Computed values

DFT-HSE06 predicts that Cu2GeTeSe2 [Cmc21] has a calculated energy band gap of 0.76 eV.
DFT-HSE06 gives the (100) surface of Zr2Ti3Ge4 [P21/c] (13.0 Å film) a calculated energy band gap of 0.00 eV.
r²SCAN+rVV10 predicts that a (010) slab of InGaNAs [Cm] (5.5 Å thick) has a calculated energy band gap of 0.66 eV.
DFT-PBEsol predicts that wurtz-stannite Cu2HgSiS4 has a calculated energy band gap of 0.53 eV.
DFT-r2SCAN gives a (110) slab of Zr3NbPd2 (film thickness ~10 Å, {110}-oriented with respect to the parent cubic axes) a calculated energy band gap of 0.00 eV.
PBEsol+DMFT gives ZrTiPt2Pd4 [P4/mmm] a calculated energy band gap of 0.00 eV.
N12-SX gives InGa3Al2N6 [P31m] a calculated energy band gap of 3.62 eV.
HSEsol gives Ti3Cu2 [I4/mmm] a calculated energy band gap of 0.00 eV.
DFT-PBEsol gives Cu8Ni4In3Sn [I4mm] a calculated energy band gap of 0.00 eV.
mBJ predicts that In3AlP2SbAs [Cm] has a calculated energy band gap of 0.90 eV.
DFT (LDA) gives a (11-20) slab of InSbSnS [R3m] (9.5 Å thick) a calculated energy band gap of 0.67 eV.
r²SCAN+D3(BJ) gives a sheet of Ta2WS5Se [Cm] (1 layer) a calculated energy band gap of 0.00 eV.
WC gives Cs2SeTeS [Cc] a calculated energy band gap of 0.75 eV.
MS-B86bl gives Mg2RhAu [P4/mmm] a calculated energy band gap of 0.00 eV.
DFT-r2SCAN predicts that the (100) surface of BaZn2Sb2 [P4/nmm] (5.0 Å film) has a calculated energy band gap of 0.00 eV.
HSE12 gives Zr2Ru3PdSi3 [Amm2] a calculated energy band gap of 0.00 eV.
DFT-HSE06 gives a (110) slab of Mo4Cr [I4/m] (14.6 Å thick) a calculated energy band gap of 0.00 eV.
DFT-r2SCAN predicts that a (11-20) slab of La2Sc3 [R-3m] (5.1 Å thick) has a calculated energy band gap of 0.00 eV.
DFT-HSE06 predicts that a (110) slab of NbPdSi [Pnma] (6.5 Å thick) has a calculated energy band gap of 0.00 eV.
DFT-HSE06 predicts that ScAsS4 [I-4] has a calculated energy band gap of 2.32 eV.
DFT-r2SCAN predicts that Pb3STeSe [C2] has a calculated energy band gap of 0.63 eV.
DFT-HSE06 gives a (001) slab of LaPtAl [Pnma] (7.8 Å thick) a calculated energy band gap of 0.00 eV.
DFT-HSE06 predicts that a (100) slab of BaAu2BiSb [P4/nmm] (7.4 Å thick) has a calculated energy band gap of 0.00 eV.
HISS+SOC gives a (11-20) slab of Mg2YAs2 (~11 Å thick, indexed on the ordered crystal's axes, outermost Mg replaced by Al) a calculated energy band gap of 0.00 eV.